| crystal | symmetry | system | method | long-wave refractive index by DMFT |
|---|---|---|---|---|
| rhombohedral CrMoO3 | R3c, No. 161 | double counting: following, bands: r2scan, kelvin: 600, wavelength: 633 | r2SCAN+DMFT at 600 K with no U on the anions, paramagnetic, at long wavelengths | 2.92 |
| monoclinic Nb3V3O8 | P2_1, No. 4 | - | r2SCAN+DMFT at 600 K with no U on the anions, paramagnetic, at long wavelengths | 3.30 |